Simulation summary

When rhombohedral CdNi4O8 (R-3m, no. 166) is calculated with r2SCAN+U, the formation energy is -0.9 eV/atom.

When triclinic cobalt(II) hexafluoroarsenate (P-1, no. 2) is calculated with r2SCAN+U+rVV10, the Neel temperature is 1.3 K, the mean field temperature is 2.8 K, the Curie Weiss temperature is -3.1 K, the magnon bandwidth is 0.50 meV, the fastest magnon speed is 0.35 km/s and the slowest magnon speed is 0.03 km/s.

We ran r2SCAN meta-GGA on orthorhombic Ta2VSb (Ama2, no. 40) and found that its states at the Fermi level is 0.36 per eV per atom.

We ran r2SCAN meta-GGA on trigonal Cs3V5O14 (P31m, no. 157) and found that its field gradient Vzz (Cs) is 3.31 ×10²¹ V/m², its field gradient's asymmetry (Cs) is 0.86, its quadrupole coupling size (Cs) is 0.274 MHz and its highest NQR line (Cs) is 0.054 MHz.